We ran scalar-relativistic CCSD(T) on a free pair of neutral antimony and lanthanum atoms (lowest electronic state found, head-on collision, by centre-of-mass energy) (remark: not checked against measurements) and found that its distance of closest approach r0 at E = 1 eV is 2.207 Å, its distance of closest approach r0 at E = 3 eV is 2.110 Å, its distance of closest approach r0 at E = 10 eV is 1.911 Å, its distance of closest approach r0 at E = 30 eV is 1.646 Å, its distance of closest approach r0 at E = 100 eV is 1.313 Å and its distance of closest approach r0 at E = 300 eV is 1.019 Å.
We ran scalar-relativistic MP2 on a free pair of neutral magnesium and cobalt atoms (lowest electronic state found, head-on collision, by centre-of-mass energy) (remark: not checked against measurements; far from CCSD(T), as second order isn't enough) and found that its distance of closest approach r0 at E = 1 eV is 1.729 Å, its distance of closest approach r0 at E = 3 eV is 1.656 Å and its distance of closest approach r0 at E = 10 eV is 1.359 Å.
When a free pair of neutral iridium and lead atoms (lowest electronic state found, head-on collision, by centre-of-mass energy) is calculated with scalar-relativistic ωB97M-V (remark: not checked against measurements; lacks spin-orbit coupling, which matters here), the distance of closest approach r0 at E = 1 eV is 1.995 Å, the distance of closest approach r0 at E = 3 eV is 1.925 Å, the distance of closest approach r0 at E = 10 eV is 1.777 Å, the distance of closest approach r0 at E = 30 eV is 1.569 Å and the distance of closest approach r0 at E = 100 eV is 1.302 Å.
When an isolated pair of neutral F and As atoms (lowest electronic state found, head-on collision, by centre-of-mass energy) is calculated with scalar-relativistic MP2 (remark: not checked against measurements), the distance of closest approach r0 at E = 1 eV is 1.330 Å, the distance of closest approach r0 at E = 3 eV is 1.284 Å, the distance of closest approach r0 at E = 10 eV is 1.180 Å, the distance of closest approach r0 at E = 30 eV is 1.034 Å, the distance of closest approach r0 at E = 100 eV is 0.836 Å and the distance of closest approach r0 at E = 300 eV is 0.627 Å.
When an isolated pair of neutral He and Sr atoms (lowest electronic state found, head-on collision, by centre-of-mass energy) is calculated with scalar-relativistic r2SCAN (remark: not checked against measurements), the distance of closest approach r0 at E = 1000 eV is 0.2491 Å and the distance of closest approach r0 at E = 3000 eV is 0.1414 Å.
When an isolated pair of neutral Kr atoms (lowest electronic state found, head-on collision, by centre-of-mass energy) is calculated with scalar-relativistic MP2 (remark: the same calculation in r2SCAN missed its lab check on noble gases' repulsion below 80 eV), the distance of closest approach r0 at E = 1000 eV is 0.623 Å.
We ran scalar-relativistic LDA on a free pair of neutral magnesium and yttrium atoms (lowest electronic state found, head-on collision, by centre-of-mass energy) (remark: not checked against measurements) and found that its distance of closest approach r0 at E = 1000 eV is 0.4942 Å and its distance of closest approach r0 at E = 3000 eV is 0.3226 Å.
We ran scalar-relativistic r2SCAN on an isolated pair of neutral Zr and Hg atoms (lowest electronic state found, head-on collision, by centre-of-mass energy) (remark: not checked against measurements; r2SCAN's free Zr atom has a configuration that isn't the lowest in CCSD(T)) and found that its distance of closest approach r0 at E = 1 eV is 2.271 Å, its distance of closest approach r0 at E = 3 eV is 2.085 Å, its distance of closest approach r0 at E = 10 eV is 1.811 Å, its distance of closest approach r0 at E = 30 eV is 1.530 Å and its distance of closest approach r0 at E = 100 eV is 1.227 Å.
When an isolated pair of neutral Br and Y atoms (lowest electronic state found, head-on collision, by centre-of-mass energy) is calculated with scalar-relativistic ωB97M-V (remark: not checked against measurements), the distance of closest approach r0 at E = 1 eV is 1.903 Å, the distance of closest approach r0 at E = 3 eV is 1.837 Å, the distance of closest approach r0 at E = 10 eV is 1.681 Å, the distance of closest approach r0 at E = 30 eV is 1.459 Å, the distance of closest approach r0 at E = 100 eV is 1.153 Å and the distance of closest approach r0 at E = 300 eV is 0.877 Å.
We ran scalar-relativistic MP2 on a free pair of neutral oxygen and tin atoms (lowest electronic state found, head-on collision, by centre-of-mass energy) (remark: not checked against measurements) and found that its distance of closest approach r0 at E = 1000 eV is 0.4674 Å and its distance of closest approach r0 at E = 3000 eV is 0.3015 Å.
When a free pair of neutral barium and lead atoms (lowest electronic state found, head-on collision, by centre-of-mass energy) is calculated with scalar-relativistic CCSD(T) (remark: not checked against measurements), the distance of closest approach r0 at E = 300 eV is 1.064 Å and the distance of closest approach r0 at E = 3000 eV is 0.583 Å.
When a free pair of neutral hafnium and iridium atoms (lowest electronic state found, head-on collision, by centre-of-mass energy) is calculated with scalar-relativistic Hartree-Fock (remark: not checked against measurements; lacks spin-orbit coupling, which matters here), the distance of closest approach r0 at E = 1 eV is 1.893 Å, the distance of closest approach r0 at E = 3 eV is 1.797 Å, the distance of closest approach r0 at E = 10 eV is 1.627 Å, the distance of closest approach r0 at E = 30 eV is 1.435 Å and the distance of closest approach r0 at E = 100 eV is 1.201 Å.
We ran scalar-relativistic CCSD(T) on an isolated pair of neutral Ne and Ag atoms (lowest electronic state found, head-on collision, by centre-of-mass energy) (remark: not checked against measurements) and found that its distance of closest approach r0 at E = 1000 eV is 0.4887 Å and its distance of closest approach r0 at E = 3000 eV is 0.3205 Å.
When a free pair of neutral fluorine and hafnium atoms (lowest electronic state found, head-on collision, by centre-of-mass energy) is calculated with scalar-relativistic MP2 (remark: not checked against measurements), the distance of closest approach r0 at E = 300 eV is 0.688 Å, the distance of closest approach r0 at E = 1000 eV is 0.4896 Å and the distance of closest approach r0 at E = 3000 eV is 0.3352 Å.
We ran scalar-relativistic ωB97M-V on an isolated pair of neutral Sb and Re atoms (lowest electronic state found, head-on collision, by centre-of-mass energy) (remark: not checked against measurements) and found that its distance of closest approach r0 at E = 300 eV is 0.998 Å, its distance of closest approach r0 at E = 1000 eV is 0.748 Å and its distance of closest approach r0 at E = 3000 eV is 0.552 Å.
We ran scalar-relativistic CCSD(T) on a free pair of neutral silicon and lead atoms (lowest electronic state found, head-on collision, by centre-of-mass energy) (remark: not checked against measurements; less sure, as one determinant describes the pair poorly) and found that its distance of closest approach r0 at E = 1000 eV is 0.592 Å.